Task: estimate the hybrid DFT (HSE06) result for mullite-type Al<sub>4</sub>Bi<sub>2</sub>O<sub>9</sub>.
Answer: E<sub>f</sub> -2.50 eV per atom

Task: estimate the DFT (r2SCAN) result for In<sub>2</sub>Ca<sub>2</sub>O<sub>5</sub> (space group Cc).
Answer: E<sub>f</sub> -2.40 eV per atom

Task: estimate the DFT (r2SCAN) result for Ba4Ta2O9 (space group P63/m).
Answer: E<sub>f</sub> -3.24 eV per atom

Task: estimate the r2SCAN+rVV10 result for InCdCl<sub>3</sub> (space group Pnma).
Answer: E<sub>f</sub> -1.27 eV per atom

Q: What does DFT (r2SCAN) give for CoGe<sub>4</sub>As<sub>2</sub> (space group P-3m1)?
A: The E<sub>f</sub> is 0.14 eV per atom.

Q: What does DFT (r2SCAN) give for GaNaS<sub>2</sub> (space group P3m1)?
A: The E<sub>f</sub> is -0.91 eV per atom.

Q: What does DFT (r2SCAN) give for double perovskite NbScBa<sub>2</sub>O<sub>6</sub> (space group Fm-3m)?
A: The E<sub>f</sub> is -3.43 eV per atom.

Q: What does DFT (r2SCAN) give for Ni<sub>7</sub>FeN (space group Pmma)?
A: The E<sub>f</sub> is 0.03 eV per atom.